According to AM05, AlScLa2O6 (#187) has a computed smallest direct gap of 3.414 eV. According to DFT-PBEsol, CoPd2Ni (Pmm2) has a volume of 12.7 Å³/atom. At the DFT-PBE level, hexagonal NbB2 (under an applied pressure of 5 GPa) shows a density of states within about 0.2 eV of the Fermi level of 0.336 states/eV per atom, a mean Fermi velocity of 8.275 10⁵ m/s, a Drude plasma energy (mean over directions) of 8.520 eV, a Drude plasma energy (in the basal plane) of 8.413 eV, a Drude plasma energy (along c) of 8.732 eV and a resistivity times mean free path, ρλ (mean over directions) of 5.974 10⁻¹⁶ Ω m². At the DFT-PBE level, CdZnSSe (Pmm2) (+2% biaxial strain in the (010) plane, other dimensions held) (remark: without LO-TO splitting) shows a highest zone-center phonon of 241 cm-1. At the DFT-r2SCAN level, NbTi2TaGe4 (Pmmm) (at 16 GPa) shows a lattice constant a of 3.543 Å, a lattice constant b of 4.540 Å, a lattice constant c of 7.428 Å, a density of 9.173 g/cm³, a mean distance to the nearest neighbour of 2.545 Å and a mean distance from the Ge site to its 12 nearest neighbours of 2.793 Å. At the PBE0@PBE level, NaPF6 (#148) (fixed NaAsF6 cell) shows a computed band gap of 10.45 eV. At the DFT-PBE level, TiHfC (#160) shows a density of states within about 0.2 eV of the Fermi level of 0.619 states/eV per atom and a mean Fermi velocity of 3.137 10⁵ m/s. According to DFT-PBE, TiVO4 (I-4m2) (-1.2% uniaxial strain along [001]) has a lattice constant a of 3.784 Å, a lattice constant c of 9.461 Å, a density of 3.991 g/cm³, a mean distance to the nearest neighbour of 1.931 Å, a shortest distance from Ti to its first shell of neighbours of 1.938 Å and a longest distance from Ti to its first shell of neighbours of 2.016 Å. At the DFT (LDA) level, K2S2O4ClF (Pm) (-3% uniaxial strain along [100], other dimensions held) (remark: doubtful) shows an electron effective mass of 0.26 m_e. At the DFT-PBE level, KNa2SbCl6 (P4/m) shows a density of 2.179 g/cm³, a mean distance to the nearest neighbour of 2.777 Å, a lattice constant a of 7.636 Å, a lattice constant c of 5.483 Å and a mean distance from the Cl site to its first shell of neighbours of 2.684 Å. According to PBE0, ordered In0.25Ga0.75S (#156) has a computed smallest direct gap of 2.864 eV. At the DFT-PBEsol level, FeNaO2 (#166) (+1.6% [0001] uniaxial strain, lateral dimensions fixed) shows a density of states within about 0.2 eV of the Fermi level of 0.812 states/eV per atom, a mean Fermi velocity of 0.501 10⁵ m/s, a spin polarisation near the Fermi level of -100 % and a largest spin moment on one atom of 0.938 μB. In the lab, unstrained FeNaO2 (β, Pna21) shows an ordered moment of 4.2 μB (for Fe, 290 K). According to DFT-r2SCAN, Ta4B3 (#160) (fixed Ta4C3 cell) has a computed band gap of 0.00 eV. At the DFT-PBE level, Mg7ZnO8 (P2/m) shows a static dielectric constant of 12.2. According to DFT-PBE, YAlN2 (P4/mmm) has a computed smallest direct gap of 0.302 eV. According to MACE-MPA-0 (machine-learned potential), TaAlO4 (#65) (remark: without LO-TO splitting) has a highest zone-center phonon of 800 cm-1. At the DFT-PBE level, Fe2YB2 (#139) shows a density of states within about 0.2 eV of the Fermi level of 0.730 states/eV per atom, a spin polarisation near the Fermi level of -44.98 % and a largest spin moment on one atom of 0.713 μB. At the DFT (LDA) level, PbSnO3 (Amm2) (+1.5% biaxial strain in the (010) plane) shows an energy relative to the unstrained cell of 4.687 meV/atom and a mean in-plane stress, positive in tension of 3.696 GPa. According to MACE-MPA-0 (machine-learned potential), Hf2LaNaO6 (#123) (remark: without LO-TO splitting) has a highest zone-center phonon of 789 cm-1. According to DFT-PBEsol, TaSiC2 (#115) has a volume of 12.3 Å³/atom. According to DFT-PBEsol, NbTi2YO8 (#82) has a computed band gap of 2.46 eV. At the DFT-PBEsol level, ordered InP0.5As0.5 (#216) (-2.4% equibiaxial strain in (001)) shows a volume of 26.0 Å³/atom. At the LAK level, Ag2Sb8O21 (#12) shows a density of states within about 0.4 eV of the Fermi level of 0.152 states/eV per atom. According to DFT-PBE, NbZrBa2O6 (#123) has a lattice constant a of 4.170 Å, a lattice constant c of 8.359 Å, a density of 6.338 g/cm³, a mean distance to the nearest neighbour of 2.243 Å, a shortest distance from O to its first shell of neighbours of 2.041 Å and a longest distance from O to its first shell of neighbours of 2.138 Å.